Calculated properties

a Ge dangling bond back-bonded to three O atoms near the GeO$_{2}$/Ge(001) interface (3.7 Å into the amorphous GeO2 from interface 2, total charge 0, reaction: Ge-H + HCl → Ge-Cl + H2) was studied in r²SCAN (remark: one path at one site in one model; an end point may not be fully relaxed; not checked against measurements), where its energy of the activated complex (ref. charge-neutral passivated site alone and free HCl) equals 2.22 eV, its E$_{final}$ − [E(isolated neutral passivated site) + E(HCl, gas)] equals 0.21 eV and its ΔE$_{rxn}$ (separated reactants → separated products) equals -0.02 eV.